Simulation summary

r2SCAN+rVV10 predicts that C₁₀H₆Cu₂N₄ (C2/c) has a stiffness matrix element C44 of 4.3 GPa, a stiffness matrix element C55 of 7.2 GPa, a stiffness matrix element C66 of 1.6 GPa, a stiffness matrix element C15 of -0.4 GPa, a stiffness matrix element C25 of -4.0 GPa and a stiffness matrix element C35 of -2.8 GPa.
r2SCAN meta-GGA gives NbAu (Cmme) a stiffness matrix element C44 of 13.9 GPa, a stiffness matrix element C55 of 61.1 GPa and a stiffness matrix element C66 of 37.8 GPa.
r2SCAN+U predicts that NiS₃O₉ (Cc) has a stiffness matrix element C46 of -1.3 GPa.
r2SCAN+rVV10 gives C₈H₄N₂O₂ (P2₁/c) a stiffness matrix element C44 of 3.9 GPa, a stiffness matrix element C55 of 13.7 GPa, a stiffness matrix element C66 of 10.5 GPa, a stiffness matrix element C15 of 6.4 GPa, a stiffness matrix element C25 of -1.3 GPa and a stiffness matrix element C35 of 6.6 GPa.